The (100) surface of HgSiSe3 (Pnma) was studied in DFT (r2SCAN), where its surface energy γ equals 0.26 J m-2.